Formula	Symmetry	System	Theory	Remark	Calculated E_g^dir [eV]	expt.
wurtzite CdO	P63mc	(11-20) surface, 5.5 Å film	PBEsol	-	0.906	bulk CdO (Fm-3m): smallest direct gap = 2.28 eV
SnGe2Se3	Cm	-	PBEsol	-	0.234	-
Mo2SSe3	Cm	sheet, 3 layers	HSE06@PBE	-	1.571	-
BAlAsBi	R3m	(11-20) surface, thickness t = 5.9 Å	PBEsol	doubtful: the gap is so narrow that the bands may be crossed or inverted	0.200	-
HfGeO4	I-4m2	-	PBEsol	-	3.391	-
HfSSe	P3m1	sheet, 4L	LDA	-	1.467	-
Sb2S3	C2/m	-	HSE06@PBE	-	1.581	Sb2S3 (Pnma): smallest direct gap = 1.72 eV (single crystal, optical absorption)
Cd3SeTe2	Imm2	(010) surface, thickness t = 13.5 Å	LDA	-	0.975	-